A Zn atom (bonded to 4 O; 3.83 Å from the defect) at an O vacancy (charge +2; the missing O was bonded to 4 Zn; nearest metals Zn at 2.3 Å, Zn at 2.4 Å, Zn at 2.6 Å, Zn at 3.3 Å and Zn at 3.4 Å) in amorphous Ga-Zn-O with Ga:Zn = 1:5 was studied in r²SCAN (remark: not checked against measurements; a learned potential made the glass; without the cell's charged background, about 0.2 eV higher per unit of positive charge; with the core hole its sign may differ), where its Zn 1s XPS binding energy shift (initial-state approximation) referenced to the mean of all Zn sites in the defect-free film equals -0.18 eV and its Zn 1s BE shift (initial state only, same atom, defective minus pristine) equals 0.11 eV.

Within DD-PBE0 on HSE06 geometries, F on O's site next to Sc on Mg's site in MgO in Fm-3m (charge 0, spin 1, about Cs symmetry, nucleus: O with 6 Mg at 2.10 to 2.14 Å, 3.59 Å from the atom with the most spin, mean of 2 alike) (remark: the ground state is unsure) is found to have an isotropic part of the ¹⁷O hyperfine tensor of -16.9 MHz, a ¹⁷O anisotropic hfi parameter (A∥ − a)/2 of -1.06 MHz, a ¹⁷O nuclear quadrupole coupling e²Qq/h of 0.28 MHz and an atomic spin population (Voronoi partitioning) of 0.020 electrons.